First-principles data

crystal & space group & case & theory & result \\
\hline
InGa2N3 & I-4m2 & - & DFT (PBE) & electron effective mass 0.09 m_e \\
C14 TiFe$_2$ & - & ε = +3.6% along [0001], all other strain components zero & SevenNet-l3i5 (machine-learned potential) & strain energy per atom 6.846 meV atom⁻¹; uniaxial stress (tension positive) 4.999 GPa \\
TiV$_2$NbO$_8$ & Pm & under uniaxial strain of +3% in the [001] direction & DFT (PBEsol) & maximum first-shell bond length around niobium 1.999 Å; mean lateral strain ε$_{lat}$ -1.059 % \\
orthorhombic perovskite barium titanate & - & under uniaxial strain of +3% in the [100] direction & GLLB-SC & hole effective mass (harmonic mean over directions) 1.465 m_e \\